Compound; Symmetry; System; Functional; Remark; Volume [Å³ per atom]
La2NAs; P4/nmm; -; optPBE-vdW; -; 25.3
Hg2PbSSe2; P3m1, no. 156; -; MS-PBEl; -; 24.6
calcium nitride; P-3m1, no. 164; -; r²SCAN; -; 17.1
TiTaHfCo6Si6; Fmm2, no. 42; at 5 GPa; PET-OMat-S (machine-learned potential); -; 12.7
SnPbAg2O4; P-6m2, no. 187; at 3 GPa; PET-OMAD-S (machine-learned potential); -; 16.0
Ir2MnTa; Pmmm, no. 47; (001) in-plane biaxial strain of +1.5%; PET-OMat-S (machine-learned potential); not the ground state; 14.9
CuAgPS4; I-4, no. 82; -; WC; -; 20.7
Al5Rh2Ti; P2/m, no. 10; -; HSE12s; -; 14.5
MoSn2S4Se2; C2/m; -2% biaxial strain in the (001) plane; rev-vdW-DF2; -; 22.1
Cd3MgTe4; I-42m, no. 121; -; GGA-PBEsol; -; 34.0
AuLaO2; Pnnm, no. 58; -; r²SCAN; -; 17.0
FeNi3Pt4; I4/mmm; -; SevenNet-l3i5 (machine-learned potential); -; 13.6